DFT results

With DFT-r2SCAN, we obtain for Ga₅NP₄ in No. 44 an a-axis lattice constant of 3.727 Å, a cell length b of 18.71 Å, a unit-cell edge length c of 5.223 Å, a mass per unit volume of 4.436 g/cm³, a mean nearest-neighbour distance of 2.204 Å and a shortest nearest-neighbor distance of 1.982 Å.
Calculations on the (100) surface of Sr2MnO3F in P4/nmm (5.7 Å film) with DFT-r2SCAN (remark: not the ground state) yield a surface formation energy of 0.99 J m-2.
Calculations on an Ag_Ta center in IrTaSi in No. 62 (25% Ag doping) with DFT-PBEsol yield a mean density of states in a window of roughly ±0.4 eV centred on E_F of 0.528 states/eV per atom.
With DFT-PBEsol, we obtain for the Bi₂Ca₃NaH(010) surface in No. 71 (d_slab = 9.4 Å) a theoretical band gap E_g of 0.51 eV.
Calculations on a thin film exposing the (110) face of Zn₄Ca₅Ge (thickness ≈ 10 Å, indices referred to the ordered cell) with DFT-r2SCAN yield a mean density of states in a window of roughly ±0.2 eV centred on E_F of 0.675 states/eV per atom.
With mBEEF, we obtain for Cd4Hg2S3Te3 in Cm a theoretical band gap E_g of 0.24 eV.
With DFT-r2SCAN, we obtain for CO₂ in No. 5 an electron band mass of 1.82 m_0.
Calculations on a Zn_Al center in Al₂Ga₂Sr₃ in No. 12 (1 out of 8) with r²SCAN+rVV10 yield a ΔE_sub of 0.19 eV.
With DFT-r2SCAN, we obtain for a neutral V_Pt center (10-fold site) in Ni₅Pt₃GeSi₃ in No. 6 (24-atom host supercell) a largest displacement of a host atom of 0.234 Å.
Calculations on CoTa₄Si in No. 124 with DFT-HSE06 yield a mean density of states in a window of roughly ±0.4 eV centred on E_F of 0.517 states/eV per atom.
With HSE06+D3(BJ), we obtain for a sheet of TaMo4S10 in Cm (1 layer) (remark: doubtful: it includes the strain energy of another functional's geometry) an E_f of -0.96 eV atom⁻¹.
Calculations on a Ga_Si center in ZnBaSi in No. 194 (12.5% Ga doping) with optB88-vdW yield a mean density of states in a window of roughly ±0.4 eV centred on E_F of 0.479 states/eV per atom.
With HSEsol, we obtain for a neutral Cs vacancy in CsRhSe2 in P-3m1 (36-atom cell) a maximum local spin moment of 0.052 μ_B.
With DFT-PBEsol, we obtain for Cr₂La₃N₆ in No. 139 a mean density of states in a window of roughly ±0.4 eV centred on E_F of 0.628 states/eV per atom.
With r²SCAN+rVV10, we obtain for a neutral Fᵢ center in RuAgKF₆ in No. 149 (27-atom host supercell) a M_tot per cell of 7 μ_B and a maximum local spin moment of 1.496 μ_B.
With DFT-r2SCAN, we obtain for the Al₃AuLa₃Si₂(10-10) surface in No. 189 (d_slab = 12.5 Å) a surface formation energy of 0.90 J m-2.